First-principles data

Li2PuAlH8 (lithium plutonium aluminum hydride) (P-1) by r2SCAN meta-GGA → minimum Al–H interatomic distance 1.71 angstrom, minimum Li–H interatomic distance 1.83 angstrom, minimum Pu–H interatomic distance 2.27 angstrom